First-principles data

compound  symmetry  expt.  functional  result
yttrium trifluoride  P-3c1, No. 165  YF3 (Pnma): refractive index = 1.46 (at 2500 nm)  r²SCAN0, of the electrons alone, at long wavelengths  birefringence Δn 0.009; refraction index 1.575
Ba3SrCa2W2O12  P1, No. 1  -  r²SCAN+rVV10  ΔEf -3.13 eV/atom
LaHgAl  C2/m, No. 12  -  r²SCAN  volumetric mass density 8.03 g/cc; E_compound − E_competing phases -2 meV atom⁻¹; E_coh 3.23 eV/atom; DOS(EF) 0.46 per eV per atom
Na2CdTeS  P3m1, No. 156  -  r²SCAN  κph,a (300 K, r2SCAN BTE) 1.17 W/mK; b-axis lattice thermal conductivity at 300 K from the Boltzmann transport equation with r2SCAN 1.17 W/mK; lattice thermal conductivity κL in the c direction at 300 K from the phonon BTE with the r2SCAN functional 0.63 W/mK; phonon mean free path at 50% cumulative lattice thermal conductivity at 300 K (BTE, r2SCAN) 10.2 nm; direction-averaged phonon thermal conductivity of the isotopically pure crystal at 300 K from the Boltzmann transport equation with r2SCAN 0.99 W/mK; r2SCAN BTE 4ph share of heat-carrying phonon scattering at T = 300 K 14.1 %